First-principles data

We ran AM05 on HfRu2P2 (hafnium ruthenium phosphide) (space group I4/mmm) (remark: doubtful: it includes the strain energy of another functional's geometry) and found that its ΔHf is -0.87 eV/atom.

When CdHfN2 (cadmium hafnium nitride) (space group I41/amd) is calculated with WC, the ΔHf is -1.06 eV/atom.

When the Ca-Sc-Li-Ga compound CaScLi2Ga2 (space group P-3m1) is calculated with r²SCAN, the ΔHf is -0.38 eV/atom.

When Zr3Pd2PtZn3In3 (space group Imm2) is calculated with BEEF-vdW (remark: doubtful: it includes the strain energy of another functional's geometry), the ΔHf is -0.45 eV/atom.

We ran r²SCAN on NaLi2TaO4 (sodium lithium tantalum oxide) (space group C2/m) and found that its ΔHf is -2.55 eV/atom.

When NaAsS2 (space group Cc) is calculated with PBEsol, the ΔHf is -0.60 eV/atom.

When the Y-Ni-Ga compound YNiGa (space group P-6m2) is calculated with AM05, the ΔHf is -0.58 eV/atom.

When CuAsTe (space group P-3m1) is calculated with optB86b-vdW, the ΔHf is 0.05 eV/atom.

We ran r²SCAN on Cu2CdSnTe4 (copper cadmium tin telluride) (space group I-42m) and found that its ΔHf is -0.27 eV/atom.

When Li4OI2 (space group I4/mmm) is calculated with PBEsol, the ΔHf is -1.59 eV/atom.

We ran PET-OMAD-S (machine-learned potential) on CdIn2PbAs4 (cadmium indium lead arsenide) (space group I-42m) and found that its ΔHf is -0.05 eV/atom.

When Rb3At2IBr3Cl3 (space group Cm) is calculated with PET-MAD-S 1.6+D3(BJ) (machine-learned potential), the ΔHf is -1.36 eV/atom.

We ran vdW-DF3-opt1 on HfZr2S3Te3 (space group Cm) and found that its ΔHf is -1.30 eV/atom.

When the Mn-Fe compound Mn3Fe (space group Pm-3m) is calculated with LDA, the ΔHf is -0.04 eV/atom.

We ran r²SCAN+D3(BJ)-ATM+SOC on Cs5HBr2F2 (space group C2/m) (remark: doubtful: it includes the strain energy of another functional's geometry) and found that its ΔHf is -2.04 eV/atom.

We ran TM on BiCrF6 (bismuth chromium fluoride) (space group R-3) (remark: doubtful: it includes the strain energy of another functional's geometry) and found that its ΔHf is -2.62 eV/atom.

When Ir2CoAl3 (space group P4/mmm) is calculated with PET-OMat-S (machine-learned potential), the ΔHf is -0.84 eV/atom.

We ran MS-PBEl on Nb2Ni (space group I4/mcm) and found that its ΔHf is -0.19 eV/atom.

We ran PBEsol on the La-Y-Os compound LaYOs4 (space group F-43m) and found that its ΔHf is -0.08 eV/atom.

When HfZrRu2Sb2 (hafnium zirconium ruthenium antimonide) (space group P-4m2) is calculated with r²SCAN+SOC, the ΔHf is -0.63 eV/atom.

We ran mBEEF on Li3VO4 (space group P-43m) and found that its ΔHf is -2.60 eV/atom.

We ran LDA on ZnGa2S2Te2 (space group P1) and found that its ΔHf is -0.58 eV/atom.

We ran PBEsol on Ga2SbS4 (space group I4/m) and found that its ΔHf is -0.45 eV/atom.

We ran PET-MAD-S 1.6 (machine-learned potential) on CsAgTe (space group P-6m2) and found that its ΔHf is -0.80 eV/atom.

We ran LAK on BaCdO2 (barium cadmium oxide) (space group P3121) (remark: doubtful: it includes the strain energy of another functional's geometry) and found that its ΔHf is -2.08 eV/atom.

When ZrMoN (space group P31m) is calculated with revTPSS (remark: doubtful: it includes the strain energy of another functional's geometry), the ΔHf is -0.88 eV/atom.

We ran PET-OMAD-S (machine-learned potential) on Zr2CdZn6 (space group P6/mmm) and found that its ΔHf is -0.21 eV/atom.

When the Na-Cu-Bi compound Na2CuBi (space group Cmcm) is calculated with SevenNet-0 (machine-learned potential), the ΔHf is -0.21 eV/atom.

We ran PET-OMAD-S (machine-learned potential) on AgAu2Cu2 (space group C2/m) and found that its ΔHf is -0.01 eV/atom.

We ran PET-OMat-S+D3(BJ) (machine-learned potential) on Rh2Bi2SeS (space group P21) and found that its ΔHf is -0.45 eV/atom.

When Mg2Sc6O (magnesium scandium oxide) (space group Fm-3m) is calculated with MACE-MPA-0 (machine-learned potential), the ΔHf is -0.67 eV/atom.

When CaRuPtSi2 (calcium ruthenium platinum silicide) (space group I-4m2) is calculated with optB86b-vdW, the ΔHf is -0.86 eV/atom.